LAK on r2SCAN geometries predicts that an In atom (bonded to 6 O; 3.57 Å from the defect) at an O vacancy with one H 3.3 Å away (charge -1; as H on metal; the missing O was bonded to 2 Ga and 1 Zn; the metals nearest to the vacant site are Ga at 1.6 Å, In at 2.0 Å, Ga at 2.2 Å, Zn at 3.3 Å and In at 3.7 Å) in amorphous indium gallium zinc oxide with an atomic ratio of In:Ga:Zn = 10:1:1 (remark: such values missed their lab check, which had only other elements; a learned potential made the glass; it may ionize in a larger cell; metals trap two of the electrons, and in HSE06 such forms are almost never as stable as charge +1; includes a lasting rearrangement of the glass) has a ¹¹⁵In nuclear quadrupole coupling constant (C_Q) of 142 MHz.
LAK on r2SCAN geometries predicts that an In atom (bonded to 6 O; 2.75 Å from the defect) at interstitial H (charge -1; as a hydroxyl; nearest metals In at 2.5 Å, In at 2.7 Å, In at 2.8 Å, In at 3.2 Å and In at 3.3 Å) in amorphous In-Ga-Zn oxide (In:Ga:Zn = 4:1:1) (remark: such values missed their lab check, which had only other elements; a learned potential made the glass; metals trap two of the electrons, and in HSE06 such forms are almost never as stable as charge +1; includes a lasting rearrangement of the glass) has a ¹¹⁵In nuclear quadrupole coupling constant (C_Q) of 214 MHz.
HSE06 on r2SCAN geometries predicts that an In atom (bonded to 4 O and 1 H; to 5 O without the defect; 1.93 Å from the defect) at an O vacancy holding two H (charge +2; as one H on metal and a hydroxyl; the missing O was bonded to 1 In and 2 Ga; nearest metals Ga at 1.9 Å, In at 1.9 Å, Ga at 3.1 Å, Ga at 3.2 Å and Ga at 3.6 Å) in amorphous indium gallium zinc oxide with an atomic ratio of In:Ga:Zn = 2:3:1 (remark: such values missed their lab check, which had only other elements; a learned potential made the glass; includes a lasting rearrangement of the glass) has a ¹¹⁵In nuclear quadrupole coupling constant (C_Q) of 232 MHz.
HSE06 on r2SCAN geometries gives an In atom (bonded to 6 O at 2.12 to 2.30 Å) in amorphous indium gallium zinc oxide with an atomic ratio of In:Ga:Zn = 3:2:1 (no defects, quench #7) (remark: such values missed their lab check, which had only other elements; a learned potential made the glass) a ¹¹⁵In nuclear quadrupole coupling constant (C_Q) of 177 MHz.
DFT-r2SCAN gives an In atom (bonded to 4 O; to 5 O without the defect; 2.83 Å from the defect) at an O vacancy (charge +2; the missing O was bonded to 2 In and 1 Zn; nearest metals In at 2.4 Å, Zn at 2.6 Å, In at 2.8 Å, In at 3.0 Å and In at 3.1 Å) in amorphous ternary oxide containing indium and zinc in a mole ratio of 2 to 1 (remark: such values missed their lab check, which had only other elements; a learned potential made the glass) a ¹¹⁵In nuclear quadrupole coupling constant (C_Q) of -226 MHz and a quadrupolar asymmetry parameter η_Q of 0.47.
HSE06 on r2SCAN geometries predicts that an In atom (bonded to 5 O at 2.07 to 2.20 Å) in amorphous indium gallium zinc oxide with an atomic ratio of In:Ga:Zn = 3:1:1 (no defects, quench #6) (remark: such values missed their lab check, which had only other elements; a learned potential made the glass) has a ¹¹⁵In nuclear quadrupole coupling constant (C_Q) of 233 MHz.
HSE06 on r2SCAN geometries predicts that an In atom (bonded to 5 O at 2.09 to 2.18 Å) in amorphous indium gallium zinc oxide with an atomic ratio of In:Ga:Zn = 5:1:3 (no defects, quench #5) (remark: such values missed their lab check, which had only other elements; a learned potential made the glass) has a ¹¹⁵In nuclear quadrupole coupling constant (C_Q) of 253 MHz.
DFT-r2SCAN predicts that an In atom (bonded to 6 O at 2.06 to 2.34 Å) in amorphous ternary oxide containing indium and gallium in a mole ratio of 2 to 1 (no defects, quench #7) (remark: such values missed their lab check, which had only other elements; a learned potential made the glass) has a ¹¹⁵In nuclear quadrupole coupling constant (C_Q) of -316 MHz and a quadrupolar asymmetry parameter η_Q of 0.77.